DFT results

Dy/CdSe(0001) / DFT (r2SCAN) / energy per unit interface area: -2.65 J/m^2
Pd2B/ZnO(0001) / DFT (r2SCAN) / energy per unit interface area: 0.89 J/m^2
K on β-Ga2O3(001) / DFT (r2SCAN) / energy per unit interface area: -0.74 J/m^2
HfRh/ZnO(000-1) / DFT (r2SCAN) / energy per unit interface area: -3.25 J/m^2
Sc5Si3/Si(110), with interfacial As / DFT (r2SCAN) / energy per unit interface area: 0.31 J/m^2
Ti3Rh5/4H-SiC(0001) / DFT (r2SCAN) / energy per unit interface area: 1.47 J/m^2
VP on AlGaN2(10-10) / DFT (r2SCAN) / energy per unit interface area: 2.20 J/m^2
V3Sb/3C-SiC(001) / DFT (r2SCAN) / energy per unit interface area: 2.40 J/m^2
HfAl3/β-Ga2O3(-201) / DFT (r2SCAN) / energy per unit interface area: -2.96 J/m^2
Re3B/Si(110) / DFT (r2SCAN) / energy per unit interface area: 1.15 J/m^2
Mo3Ge/Si(110) / DFT (r2SCAN) / energy per unit interface area: 1.11 J/m^2
ScSi/Si(111), with interfacial Ca / DFT (r2SCAN) / energy per unit interface area: 0.53 J/m^2
NiSb2/diamond(111) / DFT (r2SCAN) / energy per unit interface area: 3.51 J/m^2
Cu on BeTe(001) / DFT (r2SCAN) / energy per unit interface area: 1.20 J/m^2
Mo5Si3/Si(111), with interfacial Zn / DFT (r2SCAN) / energy per unit interface area: 1.37 J/m^2
Er on AlP(001) / DFT (r2SCAN) / energy per unit interface area: -1.59 J/m^2
PdZn/diamond(001) / DFT (r2SCAN) / energy per unit interface area: 4.38 J/m^2
Nb2AlC/GaAs(001) / DFT (r2SCAN) / energy per unit interface area: 0.64 J/m^2
ZrZn/4H-SiC(000-1) / DFT (r2SCAN) / energy per unit interface area: 1.69 J/m^2
ZrGa2/GaAs(001) / DFT (r2SCAN) / energy per unit interface area: 0.41 J/m^2
Ta2Co/β-Ga2O3(100) / DFT (r2SCAN) / energy per unit interface area: -0.11 J/m^2
CuS2/4H-SiC(0001) / DFT (r2SCAN) / energy per unit interface area: 1.01 J/m^2
WNi4/Si(110) / DFT (r2SCAN) / energy per unit interface area: -0.73 J/m^2
RhSi/N-terminated diamond(111) / DFT (r2SCAN) / energy per unit interface area: 4.66 J/m^2